Relaxed structures from a DFT study of the aqueous equilibrium [Ti(C6H4O2)2(H2O)2] ⇌ [Ti(C6H4O2)2(OH)(H2O)]⁻ + H⁺; ligand, in any protonation state: catecholate

They can include metastable forms and fragments. Learned potentials proposed many of the starting structures.

A dissolved species (12 C, 11 H, 6 O and 1 Ti atoms, charge -1, singlet), relaxed in B3LYP-D4 in a continuum of water:
30
pbc="F F F"
Ti 1.304 -0.114 -0.451
O -0.292 1.051 -0.682
C -1.104 0.744 -1.702
C -2.286 1.411 -2.036
C -3.044 0.956 -3.129
C -2.624 -0.148 -3.879
C -1.433 -0.82 -3.553
C -0.676 -0.371 -2.469
O 0.489 -0.899 -2.053
H -2.609 2.271 -1.444
H -3.971 1.472 -3.392
H -3.222 -0.493 -4.726
H -1.093 -1.683 -4.132
O 1.694 0.75 1.273
C 1.17 0.146 2.354
C 1.241 0.611 3.668
C 0.647 -0.145 4.694
C -0.007 -1.348 4.405
C -0.083 -1.822 3.084
C 0.505 -1.073 2.064
O 0.508 -1.396 0.756
H 1.754 1.552 3.885
H 0.698 0.214 5.725
H -0.466 -1.927 5.211
H -0.592 -2.759 2.846
O 2.261 1.619 -1.353
O 2.917 -0.978 -0.842
H 3.278 -1.046 -1.738
H 3.209 1.752 -1.186
H 1.829 2.475 -1.197

A dissolved species (12 C, 11 H, 6 O and 1 Ti atoms, charge -1, singlet), relaxed in B3LYP-D4 in a continuum of water:
30
pbc="F F F"
Ti 0.714 -1.132 -1.171
O -2.177 0.652 -2.457
C -2.809 0.201 -1.34
C -4.032 0.777 -0.978
C -4.724 0.333 0.152
C -4.196 -0.697 0.938
C -2.976 -1.282 0.585
C -2.274 -0.848 -0.55
O -1.11 -1.422 -0.902
H -4.431 1.582 -1.6
H -5.678 0.797 0.417
H -4.731 -1.048 1.824
H -2.544 -2.09 1.179
O 0.797 -0.439 0.668
C 1.924 0.195 1.058
C 2.172 0.729 2.322
C 3.404 1.364 2.557
C 4.362 1.462 1.542
C 4.116 0.925 0.266
C 2.896 0.29 0.029
O 2.5 -0.279 -1.124
H 1.415 0.649 3.107
H 3.61 1.787 3.544
H 5.315 1.96 1.74
H 4.86 0.997 -0.531
O 1.283 -2.869 -1.429
O 0.353 -0.209 -2.792
H 2.221 -3.114 -1.382
H -1.257 0.288 -2.563
H 0.996 0.443 -3.11

A dissolved species (12 C, 13 H, 7 O and 1 Ti atoms, charge -1, singlet), relaxed in B3LYP-D4 in a continuum of water:
33
pbc="F F F"
Ti 1.483 0.4 -0.93
O -0.525 -1.431 1.63
C -0.463 -2.453 0.738
C -1.316 -3.549 0.914
C -1.284 -4.635 0.034
C -0.391 -4.633 -1.044
C 0.466 -3.545 -1.229
C 0.451 -2.451 -0.348
O 1.298 -1.426 -0.53
H -2.01 -3.533 1.758
H -1.959 -5.479 0.192
H -0.36 -5.475 -1.74
H 1.174 -3.522 -2.061
O 0.711 0.755 0.91
C 0.196 1.979 1.107
C -0.451 2.416 2.264
C -0.933 3.736 2.32
C -0.769 4.599 1.232
C -0.121 4.162 0.063
C 0.359 2.852 0.001
O 0.988 2.3 -1.05
H -0.572 1.733 3.109
H -1.44 4.085 3.223
H -1.147 5.623 1.285
H 0.008 4.828 -0.794
O 3.286 0.546 -0.5
O -0.808 0.157 -1.428
O 1.679 0.333 -2.81
H -0.015 -0.619 1.339
H 3.676 1.423 -0.363
H -1.022 -0.649 -1.924
H -1.135 0.885 -1.979
H 0.948 0.588 -3.39

A dissolved species (12 C, 9 H, 5 O and 1 Ti atoms, charge -1, singlet), relaxed in B3LYP-D4 in a continuum of water:
27
pbc="F F F"
Ti 0.726 0.707 -0.429
O 1.781 -0.761 0.268
C 1.964 -0.78 1.606
C 2.694 -1.731 2.317
C 2.792 -1.606 3.714
C 2.166 -0.548 4.381
C 1.426 0.411 3.668
C 1.33 0.292 2.282
O 0.662 1.13 1.461
H 3.179 -2.555 1.786
H 3.364 -2.346 4.28
H 2.249 -0.463 5.467
H 0.932 1.241 4.179
O -1.061 1.416 -0.627
C -1.803 0.886 -1.623
C -3.088 1.286 -1.987
C -3.728 0.624 -3.049
C -3.09 -0.421 -3.726
C -1.797 -0.831 -3.359
C -1.157 -0.172 -2.309
O 0.077 -0.448 -1.837
H -3.578 2.103 -1.451
H -4.734 0.931 -3.345
H -3.6 -0.928 -4.55
H -1.29 -1.647 -3.88
O 1.892 1.897 -1.191
H 1.692 2.314 -2.045

A dissolved species (12 C, 11 H, 6 O and 1 Ti atoms, charge -1, singlet), relaxed in B3LYP-D4 in a continuum of water:
30
pbc="F F F"
Ti 1.326 -0.067 1.164
O -1.257 -0.976 -1.438
C -1.316 -2.168 -0.791
C -2.292 -3.093 -1.185
C -2.397 -4.339 -0.562
C -1.518 -4.679 0.473
C -0.539 -3.767 0.873
C -0.421 -2.512 0.254
O 0.536 -1.659 0.652
H -2.971 -2.812 -1.994
H -3.168 -5.042 -0.886
H -1.592 -5.65 0.968
H 0.161 -4.008 1.677
O 0.429 0.741 -0.419
C 0.477 2.083 -0.571
C -0.099 2.815 -1.607
C 0.053 4.213 -1.606
C 0.768 4.853 -0.587
C 1.348 4.114 0.459
C 1.2 2.725 0.465
O 1.681 1.874 1.387
H -0.653 2.304 -2.398
H -0.393 4.803 -2.412
H 0.878 5.94 -0.6
H 1.905 4.607 1.259
O 3.107 -0.556 0.99
O 0.737 -0.159 2.937
H -0.593 -0.34 -1.045
H 3.805 0.115 1.056
H 0.8 0.638 3.486

A dissolved species (12 C, 13 H, 7 O and 1 Ti atoms, charge -1, singlet), relaxed in B3LYP-D4 in a continuum of water:
33
pbc="F F F"
Ti 0.487 -0.613 1.917
O -0.623 0.66 0.879
C -1.611 0.142 0.136
C -2.475 0.864 -0.69
C -3.465 0.177 -1.414
C -3.587 -1.213 -1.308
C -2.721 -1.945 -0.476
C -1.733 -1.269 0.244
O -0.84 -1.832 1.068
H -2.371 1.95 -0.766
H -4.143 0.736 -2.064
H -4.36 -1.738 -1.874
H -2.809 -3.031 -0.388
O 1.839 -0.725 0.618
C 2.059 -0.045 -0.526
C 1.854 -0.652 -1.773
C 2.11 0.043 -2.959
C 2.575 1.361 -2.904
C 2.772 1.981 -1.666
C 2.514 1.296 -0.474
O 2.733 1.928 0.712
H 1.493 -1.683 -1.79
H 1.946 -0.447 -3.922
H 2.781 1.913 -3.824
H 3.127 3.013 -1.606
O 1.023 -2.039 2.999
O 1.37 0.878 2.758
O -1.126 -0.272 3.477
H 2.26 1.49 1.476
H 0.48 -2.814 3.205
H 0.853 1.56 3.21
H -1.609 0.558 3.337
H -0.801 -0.23 4.391

A dissolved species (12 C, 11 H, 6 O and 1 Ti atoms, charge -1, singlet), relaxed in B3LYP-D4 in a continuum of water:
30
pbc="F F F"
Ti 0.664 0.312 -0.66
O 1.649 0.443 1.02
C 2.077 -0.733 1.519
C 2.765 -0.897 2.722
C 3.156 -2.187 3.119
C 2.857 -3.297 2.322
C 2.161 -3.141 1.111
C 1.773 -1.862 0.71
O 1.104 -1.571 -0.425
H 2.993 -0.023 3.339
H 3.697 -2.32 4.059
H 3.165 -4.297 2.64
H 1.92 -4.002 0.482
O -0.743 0.004 -1.975
C -1.73 0.92 -1.966
C -2.91 0.846 -2.709
C -3.852 1.884 -2.605
C -3.616 2.977 -1.766
C -2.432 3.058 -1.013
C -1.49 2.033 -1.114
O -0.314 1.987 -0.457
H -3.086 -0.015 -3.359
H -4.777 1.83 -3.185
H -4.356 3.778 -1.691
H -2.238 3.907 -0.352
O -1.114 -0.347 0.822
O 2.015 0.84 -1.808
H -0.882 -1.07 1.426
H -1.379 0.384 1.402
H 2.923 0.561 -1.607

A dissolved species with 12 outer waters (12 C, 35 H, 18 O and 1 Ti atoms, charge -1, singlet), relaxed in B3LYP-D4 in a continuum of water:
66
pbc="F F F"
Ti 0.431 0.104 -0.212
O -1.339 1.084 -0.552
C -2.137 0.492 -1.455
C -3.452 0.865 -1.742
C -4.173 0.138 -2.704
C -3.586 -0.942 -3.371
C -2.261 -1.316 -3.093
C -1.54 -0.593 -2.141
O -0.264 -0.839 -1.779
H -3.904 1.707 -1.214
H -5.205 0.422 -2.928
H -4.158 -1.502 -4.115
H -1.791 -2.156 -3.609
O 0.561 0.983 1.54
C -0.052 0.378 2.575
C -0.158 0.886 3.871
C -0.836 0.128 4.842
C -1.398 -1.109 4.514
C -1.301 -1.619 3.208
C -0.629 -0.871 2.241
O -0.465 -1.217 0.951
H 0.278 1.857 4.113
H -0.924 0.516 5.86
H -1.924 -1.689 5.277
H -1.741 -2.582 2.942
O 1.27 1.824 -1.04
O 2.075 -0.707 -0.355
H 2.568 -1.065 -1.135
H 2.17 2.137 -0.744
H 0.678 2.623 -1.107
O -0.64 3.696 -1.154
H -1.145 2.87 -0.989
H -0.613 4.125 -0.265
O 3.613 2.667 -0.09
H 3.961 1.837 0.338
H 4.305 2.982 -0.691
O 4.15 0.338 1.152
H 3.84 0.597 2.05
H 3.381 -0.099 0.715
O 1.856 3.248 2.084
H 1.356 2.418 1.858
H 2.494 3.334 1.348
O 0.928 -2.962 -2.95
H 0.642 -3.712 -2.372
H 0.476 -2.174 -2.551
O -0.621 4.524 1.5
H -1.244 3.778 1.661
H 0.262 4.175 1.754
O -2.417 2.369 1.625
H -2.189 1.821 2.393
H -2.065 1.864 0.85
O -0.022 -4.856 -1.188
H -0.748 -4.306 -0.795
H -0.471 -5.61 -1.598
O -1.94 -3.214 -0.12
H -2.392 -2.799 -0.872
H -1.413 -2.478 0.287
O 0.009 -3.236 -5.527
H 0.72 -3.676 -6.016
H 0.353 -3.156 -4.603
O 3.353 -1.849 -2.481
H 2.549 -2.385 -2.704
H 4.008 -2.488 -2.163
O 3.35 1.403 3.615
H 2.669 0.876 4.061
H 2.85 2.141 3.198

A dissolved species with 12 outer waters (12 C, 35 H, 18 O and 1 Ti atoms, charge -1, singlet), relaxed in B3LYP-D4 in a continuum of water:
66
pbc="F F F"
Ti -0.022 -0.209 0.066
O -1.682 0.858 -0.139
C -2.479 0.541 -1.172
C -3.701 1.144 -1.477
C -4.423 0.687 -2.591
C -3.929 -0.353 -3.387
C -2.699 -0.961 -3.086
C -1.979 -0.508 -1.98
O -0.779 -0.976 -1.579
H -4.078 1.956 -0.85
H -5.382 1.151 -2.836
H -4.503 -0.699 -4.251
H -2.302 -1.773 -3.699
O 0.291 0.534 1.857
C -0.26 -0.133 2.889
C -0.249 0.272 4.224
C -0.872 -0.547 5.183
C -1.492 -1.743 4.807
C -1.51 -2.15 3.461
C -0.896 -1.338 2.509
O -0.841 -1.578 1.185
H 0.239 1.207 4.507
H -0.869 -0.241 6.232
H -1.972 -2.369 5.563
H -1.996 -3.079 3.155
O 0.937 1.479 -0.677
O 1.599 -1.14 -0.29
H 2.007 -1.064 -1.167
H 1.86 1.686 -0.336
H 0.436 2.346 -0.774
O 4.486 1.286 -2.256
H 3.625 1.066 -2.696
H 4.872 1.993 -2.794
O -0.703 4.237 1.697
H -1.385 3.549 1.887
H 0.149 3.822 1.973
O 1.618 2.852 2.357
H 1.158 1.986 2.215
H 2.288 2.87 1.651
O -2.58 2.214 2.022
H -2.331 1.67 2.786
H -2.286 1.689 1.234
O 0.916 -1.777 -3.506
H 0.413 -1.905 -4.324
H 0.238 -1.561 -2.812
O 3.527 -0.477 1.515
H 4.318 -1.005 1.333
H 2.841 -0.814 0.885
O 2.167 -4.154 -2.649
H 1.745 -3.337 -2.993
H 1.951 -4.139 -1.689
O 1.482 -3.888 0.058
H 0.515 -4.058 0.06
H 1.54 -2.904 0.006
O 1.987 0.787 -3.237
H 1.516 1.028 -2.413
H 1.689 -0.133 -3.423
O 3.393 1.937 0.185
H 3.88 1.794 -0.664
H 3.561 1.116 0.709
O -1.354 -4.002 0.099
H -1.665 -3.835 -0.804
H -1.272 -3.103 0.504
O -0.386 3.74 -0.94
H 0.162 4.438 -1.33
H -0.53 4.016 0.007

A dissolved species with 12 outer waters (12 C, 37 H, 19 O and 1 Ti atoms, charge -1, singlet), relaxed in B3LYP-D4 in a continuum of water:
69
pbc="F F F"
Ti 1.269 0.555 -0.516
O -0.982 -1.389 1.713
C -0.807 -2.334 0.735
C -1.739 -3.368 0.621
C -1.578 -4.365 -0.347
C -0.471 -4.332 -1.202
C 0.468 -3.302 -1.085
C 0.316 -2.292 -0.122
O 1.227 -1.313 0.001
H -2.595 -3.379 1.3
H -2.316 -5.166 -0.427
H -0.332 -5.11 -1.957
H 1.341 -3.261 -1.739
O 0.304 0.923 1.264
C -0.277 2.135 1.356
C -1.083 2.562 2.415
C -1.638 3.854 2.382
C -1.389 4.702 1.299
C -0.588 4.274 0.227
C -0.034 2.991 0.253
O 0.711 2.457 -0.73
H -1.276 1.886 3.252
H -2.269 4.19 3.208
H -1.824 5.704 1.278
H -0.397 4.926 -0.63
O 2.98 0.81 0.115
O -0.802 0.187 -1.168
O 1.706 0.385 -2.312
H -0.481 -0.544 1.528
H 3.28 0.753 1.054
H -1.092 -0.481 -1.828
H -1.604 0.52 -0.701
H 1.081 0.465 -3.073
O -3.407 2.628 -2.289
H -3.895 2.098 -2.937
H -3.388 2.077 -1.474
O 3.03 -2.207 1.881
H 3.5 -1.406 2.189
H 2.454 -1.871 1.156
O 4.995 -0.779 -1.004
H 4.305 -0.206 -0.598
H 4.543 -1.136 -1.798
O -0.747 2.888 -3.092
H -0.203 2.742 -2.284
H -1.681 2.812 -2.788
O 0.935 -2.264 3.729
H 0.172 -2.075 3.15
H 1.692 -2.345 3.1
O -1.52 -1.621 -3.097
H -1.138 -2.447 -2.751
H -2.471 -1.793 -3.175
O -0.096 0.562 -4.389
H -0.445 1.394 -3.981
H -0.672 -0.155 -4.063
O 1.409 0.507 3.779
H 1.252 -0.451 3.939
H 1.003 0.653 2.892
O -3.671 -0.691 1.872
H -3.883 -0.289 2.729
H -2.73 -0.968 1.945
O 3.85 0.395 2.675
H 3.024 0.518 3.216
H 4.551 0.901 3.11
O 3.408 -1.524 -3.218
H 2.747 -0.86 -2.889
H 2.982 -2.385 -3.091
O -3.027 1.233 0.062
H -3.384 0.543 0.678
H -2.606 1.879 0.654

A dissolved species with 12 outer waters (12 C, 37 H, 19 O and 1 Ti atoms, charge -1, singlet), relaxed in B3LYP-D4 in a continuum of water:
69
pbc="F F F"
Ti 1.176 -0.011 0.659
O -0.735 -1.619 3.313
C -0.862 -2.629 2.408
C -1.863 -3.584 2.617
C -2.044 -4.642 1.722
C -1.217 -4.753 0.599
C -0.215 -3.803 0.381
C -0.02 -2.737 1.273
O 0.947 -1.833 1.043
H -2.502 -3.479 3.498
H -2.832 -5.377 1.904
H -1.349 -5.575 -0.109
H 0.441 -3.866 -0.49
O 0.797 0.381 2.599
C 0.429 1.641 2.888
C -0.04 2.088 4.124
C -0.412 3.436 4.268
C -0.314 4.32 3.189
C 0.159 3.875 1.941
C 0.53 2.536 1.794
O 0.965 1.972 0.655
H -0.12 1.387 4.959
H -0.783 3.791 5.233
H -0.608 5.366 3.311
H 0.235 4.555 1.089
O 3.054 -0.056 0.713
O -1.017 -0.052 0.564
O 1.067 0.018 -1.24
H -0.094 -0.904 3.029
H 3.494 0.782 0.468
H -1.519 -0.528 -0.137
H -1.564 0.719 0.835
H 0.326 0.477 -1.693
O 3.022 1.201 -2.676
H 2.347 0.738 -2.111
H 2.465 1.737 -3.285
O 1.221 -2.211 -2.744
H 2.086 -2.059 -3.181
H 1.172 -1.455 -2.101
O 3.498 2.68 -0.318
H 2.58 2.599 0.023
H 3.442 2.268 -1.209
O -0.857 1.217 -2.876
H -1.047 0.351 -3.299
H -1.69 1.468 -2.422
O -2.584 -1.211 -1.333
H -3.057 -2.017 -1.078
H -2.132 -1.41 -2.19
O -1.179 -1.428 -3.664
H -1.49 -1.846 -4.48
H -0.275 -1.798 -3.477
O -3.077 0.074 3.328
H -2.281 -0.495 3.308
H -2.931 0.736 2.625
O 4.165 -2.127 -0.676
H 3.535 -2.854 -0.56
H 3.766 -1.373 -0.168
O -3.262 1.474 -1.414
H -4.082 1.701 -1.88
H -3.236 0.489 -1.383
O 3.891 -1.391 -3.368
H 3.651 -0.442 -3.274
H 4.064 -1.673 -2.439
O -2.694 2.025 1.227
H -2.112 2.796 1.319
H -2.999 2.012 0.29
O 1.128 2.593 -4.2
H 1.089 3.537 -3.984
H 0.351 2.193 -3.74
